First-principles data

| Crystal | Symmetry | Method | Reflectance (λ = 450 nm) [%] | Reflectance (λ = 550 nm) [%] | Reflectance (λ = 633 nm) [%] | Reflectance (λ = 650 nm) [%] |
|---|---|---|---|---|---|---|
| SrAg2Sb2 | I4/mmm | r2SCAN+rVV10 | 47 | 42 | 40 | 40 |